Calculated properties

| Formula | Space group | Method | Remark | Energy of mixing from CuAlSeTe and CuAlSeS in the Cc structure [meV/atom] |
|---|---|---|---|---|
| triclinic Al$_{2}$Cu$_{2}$Se$_{2}$TeS | No. 1 | HSE06 | doubtful: it includes the strain energy of another functional's geometry | 17.14 |